pristine (0001) facet of α-phase Al$_{2}$O$_{3}$, surface Al atom (bonded to 5 O; 1.5 Å below the adsorbate-free surface's top heavy atom) beside intact adsorbed SiHCl3, coverage 0.73 per nm²
functional: r2SCAN on r2SCAN+rVV10 geometries
remark: at best metastable, as a reacted form is lower; a bond of the surface opens
Bader charge of Al (ground state): 2.50 e
Bader charge of Al (with the core hole, counting its charge): 2.96 e